{"formula": "thermal ALD of Pt on Pt(111) from Pt(CH3)3Cp, then NH3", "case": "doses: 10 Pa for 2 s then 100 Pa for 10 s, with 5 s purges", "xc": "a mean-field microkinetic model on rev-vdW-DF2 (worse than guessing on published processes)", "remark": "this model missed its lab check; the precursor already loosens a ligand as it lands; the model has no sink for the precursor's carbon, so any that stays limits growth; self-limited growth", "net Pt growth per cycle (400 °C) [atoms/nm²]": 2.2}